Relaxed structures from a DFT study of interstitial H near the interface of Al2O3 on In0.5Ga0.5As(110)

They can include metastable forms and reference structures, such as a clean host or a free molecule. Learned potentials proposed many of the starting structures, and made any amorphous part.

A periodic cell (Al60As54Ga30H5In24O90, charge -1), relaxed in r2SCAN:
263
Lattice="11.849 0 0 0 12.4576 0 0.4713 -0.3127 30.4117" pbc="T T T"
As 1.573 4.106 0.052
As 7.377 8.322 0.137
As 1.564 8.293 0.164
As 1.601 12.438 0.306
As 7.853 4.175 0.417
Ga 2.976 6.229 0.377
Ga 9.059 1.905 0.657
Ga 8.89 6.523 0.653
Ga 8.938 10.05 0.736
Ga 2.737 2.106 0.838
As 7.699 12.294 0.779
Ga 2.712 10.319 0.861
H 8.477 12.3 2.08
In 0.198 4.142 2.326
In 5.909 7.889 2.379
In 0.248 8.232 2.441
In 6.173 4.092 2.476
As 4.071 5.654 2.528
In 0.147 12.366 2.496
As 10.469 2.041 2.639
As 4.431 2.077 2.606
H 3.208 4.314 2.574
As 10.416 6.213 2.56
As 4.424 10.15 2.585
As 10.43 10.259 2.662
In 5.787 12.336 2.674
As 7.595 8.264 4.492
As 1.62 4.095 4.595
As 7.676 4.134 4.625
Ga 9.016 6.245 4.646
As 1.722 8.243 4.625
As 1.719 12.389 4.619
As 7.582 12.397 4.643
Ga 8.976 2.017 4.653
Ga 3.036 2.05 4.673
Ga 3.035 6.15 4.71
Ga 3.08 10.312 4.651
Ga 8.975 10.304 4.678
In 6.083 8.245 6.63
In 0.128 -0.058 6.695
As 4.426 2.03 6.744
As 10.333 1.987 6.736
In 6.041 4.097 6.69
In 11.912 4.068 6.686
As 4.455 6.181 6.725
As 10.361 6.177 6.727
In 11.948 8.258 6.679
As 4.461 10.316 6.705
As 10.363 10.341 6.731
In 6.035 -0.044 6.755
Ga 3.081 10.326 8.748
As 7.629 -0.054 8.838
As 1.723 -0.045 8.783
Ga 3.067 2.044 8.82
Ga 8.992 2.016 8.814
As 1.684 4.104 8.773
As 7.636 4.096 8.795
Ga 3.061 6.178 8.762
Ga 9.002 6.178 8.797
As 1.7 8.258 8.761
As 7.643 8.251 8.761
Ga 9.006 10.332 8.784
As 4.447 6.162 10.812
In 6.047 8.231 10.835
As 4.47 10.32 10.79
As 10.354 10.334 10.85
In 6.024 -0.034 10.909
In 11.972 -0.048 10.859
As 4.43 2.033 10.91
As 10.358 2.026 10.895
In 6.05 4.093 10.885
In 11.975 4.089 10.884
As 10.37 6.168 10.887
In 11.966 8.257 10.852
As 1.758 -0.085 12.927
Ga 3.107 6.171 12.867
As 7.61 8.23 12.948
As 1.752 8.256 12.907
Ga 3.155 10.32 12.854
Ga 8.911 10.354 12.852
As 7.583 -0.011 13.015
Ga 3.112 2.008 13.015
Ga 8.98 2.031 12.968
As 1.758 4.092 12.956
As 7.606 4.112 13.012
Ga 8.997 6.173 12.956
In 11.857 -0.112 14.866
In 11.945 8.327 14.942
As 10.264 10.293 14.861
As 4.571 10.392 14.873
As 10.455 2.048 14.979
In 12.043 4.101 15.045
As 4.378 6.165 14.98
As 10.432 6.173 15
In 6.004 8.217 15.037
In 6.005 4.087 15.126
As 4.453 2 15.16
In 6.234 -0.006 15.31
Ga 2.62 6.463 16.691
Ga 3.024 10.322 16.74
As 1.608 -0.082 16.933
Ga 8.924 10.275 16.925
Ga 2.806 2.037 17.022
As 7.923 3.843 16.99
Ga 9.023 6.032 17.011
As 7.575 8.068 17.171
As 1.385 8.492 17.152
Ga 9.591 1.786 17.299
As 1.505 4.266 17.329
As 7.815 -0.01 17.444
H 3.987 10.441 17.991
H 7.177 3.98 18.304
O 3.596 6.638 18.33
O 10.338 9.986 18.283
O 10.815 2.814 18.458
O 3.411 1.446 18.906
O 9.983 5.541 18.862
O 10.475 0.479 19.043
O 4.988 4.061 19.142
Al 11.347 4.43 19.092
Al 10.992 11.34 19.201
Al 2.112 0.14 19.293
Al 3.796 5.279 19.404
Al 3.872 7.842 19.581
Al 7.049 8.434 19.616
O 5.171 9.022 19.577
Al 9.749 9.097 19.72
O 8.056 9.865 19.681
O 0.798 11.176 19.737
O 8.774 7.655 19.884
Al 11.174 1.816 19.967
Al 4.032 2.678 20
O 6.275 11.558 20.067
O 2.784 4.077 20.24
O 1.115 1.36 20.279
Al 9.011 6.021 20.26
Al 4.863 10.608 20.328
O 3.207 11.277 20.255
O 5.946 2.292 20.415
Al 6.253 4.009 20.396
O 0.722 5.699 20.418
O 2.308 8.362 20.354
O 7.356 5.382 20.541
O 4.528 6.493 20.528
Al 1.894 10.104 20.541
O 10.953 3.602 20.744
O 11.3 8.54 20.657
Al 6.323 0.667 20.76
O 10.076 10.738 20.759
Al 8.109 11.19 20.763
Al 0.797 7.391 20.9
O 8.054 0.518 21.11
O 6.701 7.94 21.391
Al 1.667 4.609 21.503
Al 5.944 6.313 21.612
O 10.677 1.186 21.695
O 3.557 2.141 21.686
Al 1.866 1.781 21.809
O 5.452 4.492 21.92
O 9.838 5.922 21.88
Al 11.187 9.946 21.97
O 5.248 0.404 22.077
O 4.982 10.176 22.1
Al 9.018 1.398 22.237
O 1.196 9.959 22.157
Al 10.224 4.189 22.255
O 7.766 10.476 22.391
O 1.144 3.196 22.534
Al 6.462 9.248 22.548
O 8.752 3.133 22.609
O 2.632 5.435 22.723
O 0.577 7.076 22.711
O 1.425 0.49 22.968
Al 4.831 1.963 23.008
Al 10.637 7.143 23.012
Al 11.477 0.415 23.068
O 5.205 6.587 23.181
O 10.423 8.872 23.169
Al 4.762 11.596 23.237
Al 4.331 5.021 23.349
O 11.039 11.234 23.292
O 8.947 0.426 23.716
O 11.139 4.379 23.741
Al 1.972 9.657 23.721
O 2.901 8.175 23.823
O 6.458 1.953 23.895
Al 1.97 6.616 23.922
Al 7.961 11.374 23.951
Al 7.601 3.29 24.115
O 4.284 3.411 24.058
O 3.221 10.88 24.139
O 4.098 0.72 24.16
O 6.142 8.733 24.181
O 6.263 11.674 24.186
Al 0.478 2.99 24.328
O 11.19 1.551 24.379
Al 4.534 7.647 24.41
Al 2.355 0.563 24.497
O 6.939 4.753 24.646
O 10.136 6.711 24.632
Al 10.717 10.028 24.592
O 3.6 6.023 24.916
O 0.698 9.669 24.907
O 8.862 10.253 24.95
O 2.076 2.237 24.96
Al 9.509 1.266 25.24
Al 5.999 0.639 25.293
O 8.829 2.91 25.348
Al 11.245 5.333 25.284
O 0.911 6.405 25.392
Al 3.699 2.795 25.598
O 12.112 3.843 25.884
Al 6.563 8.516 25.903
O 2.073 -0.201 26.047
O 7.728 0.455 25.964
Al 3.341 11.028 25.979
O 7.534 7.019 26.067
O 4.827 8.183 26.127
Al 9.286 7.039 26.168
O 5.024 1.806 26.342
Al 6.864 5.317 26.279
O 4.951 11.486 26.304
O 10.777 10.34 26.353
Al 3.781 5.614 26.653
O 2.997 3.99 26.757
O 10.2 5.646 26.771
O 2.528 9.712 26.819
Al 0.652 9.955 26.77
Al 8.996 10.107 26.787
O 10.093 1.415 26.886
O 7.144 9.832 26.92
O 5.381 5.442 27.059
Al 1.181 6.84 27.142
Al 8.999 3.057 27.154
Al 1.331 3.675 27.311
O 9.466 8.384 27.281
O 2.902 6.973 27.43
O 7.746 4.318 27.474
Al 3.743 8.572 27.523
O 12.143 8.292 27.575
Al 7.939 0.347 27.736
Al 5.772 10.748 27.698
Al 1.772 0.314 27.839
O 0.95 1.957 27.802
O 0.747 5.299 27.948
O 0.504 11.462 27.946
O 9.092 11.472 27.98
Al 4.976 1.23 28.097
O 3.412 0.561 28.249
Al 11.098 1.854 28.249
O 6.295 -0.107 28.301
O 8.047 2.002 28.266
O 10.421 3.508 28.306
Al 10.866 5.214 28.364
O 4.745 9.598 28.472
Al 10.662 8.268 28.646
Al 10.742 11.489 28.803
Al 6.971 3.339 28.861
O 5.441 2.602 29.02
O 10.541 6.612 29.356
O 10.705 0.714 29.51
O 10.624 9.834 29.492
H 4.574 5.97 29.696

A periodic cell (Al60As54Ga30H5In24O90, net moment 1 μB), relaxed in r2SCAN:
263
Lattice="11.849 0 0 0 12.4576 0 0.4713 -0.3127 30.4117" pbc="T T T"
Ga 2.566 1.804 0.071
As 1.623 8.085 0.157
As 7.366 8.252 0.18
As 1.366 12.126 0.27
As 7.85 4.15 0.435
Ga 3.074 6.035 0.401
Ga 9.077 1.9 0.65
Ga 8.914 6.465 0.683
Ga 8.938 10.025 0.741
Ga 2.716 10.156 0.756
As 7.735 12.269 0.798
H 3.89 1.841 1.172
H 8.559 12.294 2.07
In 0.243 4.052 2.275
In 0.285 8.16 2.425
In 6.032 8.153 2.448
In 6.182 4.141 2.52
As 4.423 6.078 2.518
In 0.132 12.3 2.547
As 10.485 1.99 2.635
As 10.462 6.138 2.557
As 4.395 10.213 2.562
As 10.441 10.169 2.665
As 4.613 2.056 2.764
In 5.911 12.304 2.755
As 1.701 4.066 4.519
As 7.705 4.068 4.646
Ga 3.141 6.096 4.62
Ga 9.068 6.143 4.642
As 1.759 8.165 4.603
As 7.622 8.168 4.574
As 1.753 12.35 4.617
Ga 3.076 2.012 4.698
Ga 9.018 1.966 4.665
Ga 9.012 10.215 4.683
Ga 3.086 10.252 4.667
As 7.661 12.314 4.707
In 0.136 4.051 6.638
As 10.39 1.969 6.725
In 6.075 4.047 6.717
As 4.461 6.107 6.708
As 10.397 6.131 6.725
In 0.152 8.195 6.677
In 6.062 8.179 6.687
As 4.478 10.272 6.707
As 10.4 10.269 6.719
In 0.143 12.357 6.691
As 4.451 1.985 6.766
In 6.056 12.366 6.781
As 7.665 -0.086 8.842
Ga 3.083 1.997 8.834
Ga 9.033 1.986 8.813
As 1.703 4.059 8.761
As 7.665 4.056 8.81
Ga 3.081 6.127 8.761
Ga 9.032 6.134 8.804
As 1.73 8.212 8.765
As 7.669 8.207 8.767
Ga 3.096 10.287 8.758
Ga 9.027 10.291 8.777
As 1.729 12.365 8.782
As 4.467 6.131 10.806
In 6.064 8.202 10.843
As 4.492 10.294 10.789
As 10.37 10.301 10.841
In 6.048 -0.06 10.913
In 11.984 -0.08 10.866
As 4.443 2 10.914
As 10.377 1.997 10.9
In 6.065 4.06 10.896
In 11.989 4.06 10.878
As 10.389 6.14 10.89
In 11.985 8.227 10.855
Ga 8.921 10.334 12.845
As 1.769 -0.106 12.927
As 1.769 4.073 12.949
Ga 3.121 6.15 12.863
As 1.767 8.236 12.905
Ga 3.167 10.302 12.855
As 7.598 -0.03 13.017
Ga 3.121 1.988 13.02
Ga 8.992 2.014 12.977
As 7.616 4.092 13.019
Ga 9.006 6.153 12.959
As 7.622 8.21 12.95
In 11.86 -0.121 14.863
In 11.951 8.317 14.937
As 10.271 10.282 14.853
As 4.578 10.383 14.873
As 10.463 2.039 14.986
In 12.05 4.095 15.041
As 4.386 6.155 14.978
As 10.437 6.163 15.001
In 6.008 8.207 15.037
In 6.013 4.078 15.135
As 4.459 1.993 15.161
In 6.236 -0.014 15.307
Ga 2.622 6.47 16.683
Ga 3.026 10.328 16.739
As 1.611 -0.076 16.926
Ga 8.92 10.272 16.912
Ga 2.805 2.045 17.017
As 7.928 3.835 16.999
Ga 9.021 6.029 17.013
As 1.386 8.499 17.147
As 7.575 8.067 17.169
Ga 9.605 1.772 17.315
As 1.509 4.276 17.325
As 7.815 -0.016 17.437
H 3.989 10.458 17.991
H 7.178 3.978 18.311
O 3.587 6.653 18.328
O 10.327 9.997 18.279
O 10.822 2.833 18.462
O 3.401 1.458 18.903
O 9.976 5.553 18.865
O 10.47 0.502 19.03
O 4.969 4.079 19.135
Al 11.346 4.45 19.095
Al 10.977 11.356 19.191
Al 2.102 0.155 19.289
Al 3.775 5.293 19.401
Al 3.857 7.855 19.58
Al 7.036 8.445 19.611
O 5.159 9.032 19.576
Al 9.733 9.112 19.715
O 8.039 9.877 19.681
O 0.782 11.193 19.728
O 8.761 7.669 19.884
Al 11.174 1.835 19.967
Al 4.019 2.693 19.993
O 6.259 11.576 20.059
O 2.769 4.089 20.244
O 1.109 1.369 20.286
Al 8.998 6.035 20.258
Al 4.847 10.623 20.312
O 3.191 11.294 20.252
O 5.935 2.313 20.403
Al 6.237 4.03 20.385
O 0.708 5.714 20.415
O 2.293 8.379 20.353
O 7.34 5.401 20.54
O 4.508 6.505 20.531
Al 1.876 10.12 20.53
Al 6.319 0.689 20.74
O 11.281 8.557 20.66
O 10.955 3.618 20.75
O 10.058 10.759 20.753
Al 8.093 11.207 20.755
Al 0.78 7.408 20.894
O 8.049 0.537 21.094
O 6.686 7.956 21.389
Al 1.648 4.62 21.503
Al 5.93 6.33 21.609
O 10.67 1.199 21.693
O 3.551 2.15 21.683
Al 1.86 1.793 21.814
O 5.439 4.503 21.92
O 9.824 5.939 21.879
Al 11.165 9.969 21.963
O 5.271 0.435 22.081
O 1.173 9.987 22.147
O 4.963 10.203 22.093
Al 9.008 1.412 22.227
Al 10.215 4.207 22.254
O 7.737 10.505 22.391
O 1.137 3.207 22.541
Al 6.44 9.267 22.538
O 8.743 3.148 22.604
O 2.611 5.454 22.722
O 0.561 7.101 22.708
O 1.421 0.502 22.982
Al 4.827 1.994 22.998
Al 10.62 7.166 23.005
Al 11.473 0.434 23.065
O 5.187 6.607 23.178
O 10.406 8.896 23.17
Al 4.758 11.626 23.221
Al 4.311 5.044 23.339
O 11.011 11.259 23.29
O 8.911 0.451 23.716
O 11.127 4.397 23.743
Al 1.95 9.682 23.703
O 2.881 8.204 23.823
O 6.441 1.986 23.911
Al 1.952 6.64 23.916
Al 7.929 11.397 23.95
O 4.099 0.742 24.146
Al 7.595 3.318 24.104
O 4.266 3.436 24.058
O 3.197 10.911 24.135
O 6.118 8.758 24.175
O 6.228 11.683 24.219
Al 0.463 3.009 24.331
O 11.175 1.567 24.378
Al 4.515 7.67 24.407
Al 2.367 0.577 24.503
O 6.938 4.782 24.638
O 10.124 6.737 24.629
Al 10.687 10.052 24.586
O 3.582 6.053 24.914
O 0.689 9.73 24.904
O 2.058 2.247 24.964
O 8.829 10.28 24.956
Al 9.493 1.291 25.227
Al 5.98 0.686 25.278
O 8.819 2.935 25.341
Al 11.234 5.357 25.283
O 0.896 6.436 25.39
Al 3.664 2.831 25.591
O 12.103 3.866 25.888
Al 6.543 8.55 25.894
O 7.689 0.489 25.973
Al 3.336 10.998 25.955
O 2.168 -0.142 26.102
O 7.515 7.053 26.054
O 4.803 8.235 26.126
Al 9.266 7.061 26.159
O 4.957 1.803 26.345
Al 6.853 5.349 26.266
O 10.745 10.319 26.353
O 4.897 11.514 26.377
Al 3.768 5.636 26.647
O 2.975 4.019 26.759
O 10.179 5.672 26.766
O 2.502 9.724 26.83
Al 0.626 9.967 26.759
Al 8.969 10.122 26.793
O 10.064 1.424 26.878
O 7.117 9.853 26.938
O 5.371 5.482 27.044
Al 8.983 3.085 27.139
Al 1.173 6.864 27.137
Al 1.31 3.712 27.333
O 9.429 8.393 27.298
O 2.894 6.992 27.432
O 7.743 4.358 27.468
Al 3.726 8.59 27.535
O 12.131 8.314 27.579
Al 7.922 0.375 27.736
Al 5.755 10.763 27.73
Al 1.749 0.351 27.819
O 0.919 1.973 27.787
O 0.717 5.34 27.94
O 0.465 11.507 27.886
O 9.073 11.492 27.985
Al 4.984 1.287 28.094
Al 11.068 1.873 28.232
O 6.268 -0.074 28.324
O 8.037 2.033 28.264
O 10.404 3.529 28.293
Al 10.842 5.238 28.359
O 3.331 0.82 28.472
O 4.716 9.616 28.511
Al 10.651 8.273 28.629
Al 10.729 11.501 28.809
Al 6.981 3.388 28.854
O 5.444 2.679 28.972
O 10.501 6.63 29.361
O 10.693 0.736 29.504
O 10.582 9.829 29.493
H 4.635 5.753 29.685
As 2 3.737 30.397

A periodic cell (Al60As54Ga30H5In24O90, net moment 1 μB), relaxed in r2SCAN:
263
Lattice="11.849 0 0 0 12.4576 0 0.4713 -0.3127 30.4117" pbc="T T T"
As 1.616 4.136 0.085
As 1.555 8.3 0.157
As 7.364 8.273 0.151
As 1.631 0.012 0.302
As 7.858 4.152 0.407
Ga 2.998 6.264 0.374
Ga 9.085 1.893 0.639
Ga 8.909 6.478 0.65
Ga 8.935 10.04 0.725
Ga 2.783 2.132 0.832
Ga 2.718 10.329 0.801
As 7.72 12.284 0.793
H 8.515 12.302 2.083
In 0.225 4.142 2.338
In 6.057 8.141 2.444
In 0.263 8.235 2.446
In 6.214 4.122 2.489
H 3.426 4.522 2.546
As 4.213 5.884 2.548
In 0.172 12.368 2.492
As 10.49 2.039 2.627
As 4.475 2.111 2.609
As 10.437 6.21 2.557
As 4.389 10.202 2.588
As 10.44 10.257 2.643
In 5.821 12.359 2.685
As 1.735 -0.046 4.618
Ga 9.008 2.014 4.65
As 1.66 4.121 4.593
As 7.693 4.121 4.642
Ga 9.055 6.206 4.648
As 7.636 8.243 4.577
As 1.721 8.255 4.634
Ga 3.067 2.071 4.682
Ga 3.059 6.183 4.73
Ga 3.073 10.324 4.687
Ga 8.995 10.323 4.662
As 7.596 12.402 4.657
In 0.136 -0.05 6.698
As 4.441 2.037 6.75
As 10.354 2 6.73
In 6.06 4.1 6.714
In 11.942 4.078 6.689
As 4.463 6.176 6.743
As 10.376 6.175 6.733
In 6.067 8.248 6.688
In 0.104 8.26 6.696
As 4.469 10.328 6.717
As 10.367 10.344 6.718
In 6.048 -0.036 6.774
As 1.722 -0.047 8.784
As 7.642 -0.046 8.844
Ga 3.071 2.042 8.826
Ga 9.009 2.022 8.818
As 1.693 4.104 8.78
As 7.648 4.096 8.808
Ga 3.065 6.179 8.782
Ga 9.013 6.176 8.811
As 1.707 8.26 8.769
As 7.658 8.253 8.776
Ga 3.083 10.329 8.764
Ga 9.011 10.34 8.784
As 4.455 6.164 10.819
As 4.478 10.322 10.793
As 10.361 10.335 10.844
In 6.031 -0.032 10.919
In 11.975 -0.047 10.869
As 4.433 2.031 10.907
As 10.364 2.027 10.897
In 6.052 4.091 10.897
In 11.979 4.089 10.894
As 10.378 6.169 10.891
In 6.052 8.233 10.851
In 11.971 8.259 10.865
As 1.76 -0.086 12.928
Ga 3.109 6.171 12.874
As 1.756 8.256 12.912
Ga 3.156 10.32 12.858
Ga 8.913 10.354 12.85
As 7.587 -0.012 13.018
Ga 3.112 2.006 13.018
Ga 8.981 2.031 12.974
As 1.762 4.091 12.957
As 7.608 4.111 13.016
Ga 8.998 6.172 12.962
As 7.615 8.229 12.953
In 11.853 -0.113 14.867
In 11.945 8.328 14.948
As 10.263 10.291 14.858
As 4.574 10.39 14.87
As 10.453 2.046 14.979
In 12.041 4.098 15.046
As 4.379 6.163 14.982
As 10.434 6.172 14.999
In 6.002 8.215 15.04
In 6.004 4.085 15.13
As 4.452 1.998 15.157
In 6.23 -0.007 15.312
Ga 2.615 6.462 16.69
Ga 3.028 10.325 16.739
As 1.607 -0.084 16.924
Ga 8.916 10.269 16.921
Ga 2.8 2.035 17.019
As 7.921 3.838 16.988
Ga 9.018 6.028 17.009
As 7.572 8.065 17.167
As 1.389 8.496 17.153
Ga 9.59 1.774 17.304
As 1.502 4.265 17.326
As 7.809 -0.016 17.442
H 3.999 10.457 17.983
H 7.165 3.986 18.294
O 3.589 6.633 18.329
O 10.328 9.982 18.279
O 10.814 2.813 18.452
O 3.402 1.441 18.9
O 9.976 5.538 18.856
O 10.466 0.479 19.033
O 4.98 4.055 19.137
Al 11.342 4.429 19.089
Al 10.98 11.337 19.197
Al 2.104 0.134 19.288
Al 3.788 5.273 19.4
Al 3.861 7.836 19.582
Al 7.037 8.431 19.611
O 5.161 9.015 19.574
Al 9.738 9.093 19.716
O 8.045 9.861 19.679
O 0.787 11.173 19.73
O 8.762 7.651 19.876
Al 11.168 1.814 19.961
Al 4.024 2.672 19.994
O 6.264 11.552 20.065
O 2.775 4.071 20.236
O 1.107 1.354 20.273
Al 9 6.017 20.253
Al 4.851 10.602 20.323
O 3.195 11.272 20.25
O 5.935 2.286 20.412
Al 6.244 4.003 20.392
O 0.711 5.693 20.413
O 2.296 8.357 20.353
O 7.347 5.376 20.536
O 4.517 6.486 20.528
Al 1.881 10.099 20.535
O 10.945 3.597 20.74
O 11.285 8.533 20.659
Al 6.312 0.662 20.757
O 10.066 10.735 20.757
Al 8.097 11.186 20.76
Al 0.785 7.385 20.895
O 8.044 0.513 21.106
O 6.692 7.934 21.386
Al 1.658 4.603 21.497
Al 5.937 6.307 21.607
O 10.668 1.181 21.689
O 3.549 2.135 21.681
Al 1.858 1.775 21.802
O 5.446 4.484 21.919
O 9.825 5.92 21.874
Al 11.173 9.943 21.968
O 5.242 0.4 22.079
O 4.971 10.171 22.098
Al 9.009 1.393 22.231
Al 10.211 4.187 22.246
O 1.182 9.957 22.152
O 7.755 10.47 22.39
O 1.138 3.189 22.531
Al 6.451 9.242 22.542
O 8.742 3.128 22.606
O 2.621 5.429 22.719
O 0.566 7.072 22.708
O 1.417 0.486 22.965
Al 4.822 1.961 23.001
Al 10.625 7.142 23.003
Al 11.469 0.41 23.06
O 5.196 6.581 23.177
O 10.413 8.87 23.172
Al 4.754 11.591 23.234
Al 4.321 5.016 23.341
O 11.028 11.231 23.294
O 8.933 0.423 23.713
O 11.127 4.374 23.73
Al 1.96 9.654 23.713
O 2.889 8.172 23.823
O 6.449 1.951 23.894
Al 1.959 6.612 23.914
Al 7.951 11.369 23.947
Al 7.593 3.288 24.11
O 4.274 3.406 24.054
O 3.206 10.881 24.134
O 4.091 0.721 24.165
O 6.131 8.729 24.178
O 6.251 11.669 24.19
Al 0.467 2.984 24.313
O 11.181 1.546 24.373
Al 4.524 7.642 24.403
Al 2.346 0.557 24.492
O 6.93 4.747 24.65
O 10.123 6.707 24.626
Al 10.709 10.026 24.593
O 3.593 6.02 24.913
O 0.69 9.669 24.907
O 2.062 2.229 24.966
O 8.854 10.253 24.954
Al 9.503 1.262 25.231
Al 5.995 0.646 25.28
O 8.821 2.905 25.347
Al 11.23 5.328 25.27
O 0.902 6.393 25.387
Al 3.692 2.785 25.59
O 12.092 3.835 25.871
Al 6.552 8.51 25.896
O 2.057 -0.21 26.045
O 7.716 0.452 25.963
Al 3.328 11.018 25.971
O 7.522 7.012 26.069
O 4.818 8.175 26.125
Al 9.273 7.031 26.159
O 5.021 1.802 26.345
Al 6.851 5.309 26.281
O 4.933 11.469 26.311
O 10.769 10.324 26.364
Al 3.778 5.607 26.645
O 2.991 3.984 26.749
O 10.191 5.643 26.765
O 2.52 9.704 26.82
Al 0.65 9.947 26.763
Al 8.981 10.097 26.785
O 10.085 1.402 26.881
O 7.132 9.818 26.926
Al 8.985 3.046 27.149
O 5.373 5.432 27.073
Al 1.178 6.822 27.132
Al 1.322 3.667 27.277
O 9.452 8.37 27.286
O 2.895 6.962 27.433
O 7.734 4.308 27.477
Al 3.736 8.563 27.518
O 12.144 8.278 27.572
Al 7.922 0.336 27.729
Al 5.756 10.734 27.699
Al 1.763 0.312 27.826
O 0.944 1.961 27.811
O 0.739 5.281 27.947
O 0.5 11.451 27.958
O 9.076 11.461 27.982
Al 4.967 1.216 28.093
O 3.399 0.558 28.248
Al 11.089 1.847 28.239
O 6.283 -0.122 28.305
O 8.036 1.989 28.267
O 10.407 3.498 28.305
Al 10.856 5.203 28.352
O 4.732 9.583 28.486
Al 10.668 8.253 28.625
Al 10.727 11.475 28.786
Al 6.956 3.323 28.853
O 5.43 2.58 29.037
O 10.522 6.603 29.353
O 10.702 0.703 29.503
O 10.592 9.812 29.49
H 4.594 5.989 29.695
